Computed values

At the AM05 level, a neutral vacancy on the germanium sublattice (next to 6 Pd, 2 Ti and 1 W) in Ti2WPd3Ge3 [#38] (relative to the pure elements, supercell of 36 atoms) (remark: doubtful: it includes the strain energy of another functional's geometry) shows an energy of formation of 1.8 eV.
At the HSE06+D3(BJ) level, a neutral Pt vacancy (next to 3 S and 3 Se) in SnPt3S4Se4 [Cm] (36-atom cell, from the pure elements) (remark: doubtful: it includes the strain energy of another functional's geometry) shows an energy of formation of 3.9 eV.
According to HSE06, a neutral vacancy on the selenium sublattice in a sheet of PdSeO3 (palladium selenite) (relative to the pure elements, supercell of 40 atoms) (remark: doubtful: it includes the strain energy of another functional's geometry) has an energy of formation of 3.9 eV.
At the PBEsol level, a neutral Si vacancy (site 2 of 4) in W3Ti5Si8 [Pmm2] (32-atom cell, from the pure elements) shows an energy of formation of 2.9 eV.
At the r²SCAN level, a neutral vacancy on the magnesium sublattice (site 3 of 3) in Mg6LaCu2 [#123] (relative to the pure elements, supercell of 72 atoms) (remark: doubtful) shows an energy of formation of 1.2 eV.
According to WC, a neutral magnesium-on-lead antisite defect (next to 2 S and 4 Se) in MgPbSSe [#10] (relative to the pure elements, supercell of 32 atoms) (remark: doubtful: it includes the strain energy of another functional's geometry) has an energy of formation of -1.4 eV.
According to r2SCAN+D3(BJ)-ATM, a neutral vacancy on the aluminum sublattice (site 2 of 4) in Al3P2As [#115] (relative to the pure elements, supercell of 48 atoms) (remark: doubtful: the cell, or its vacuum, may be too small for this result) has an energy of formation of 4.8 eV.
According to PBEsol, a neutral zinc-on-silicon antisite defect in Y3PdZn3Si2 [#157] (relative to the pure elements, supercell of 27 atoms) has an energy of formation of 1.1 eV.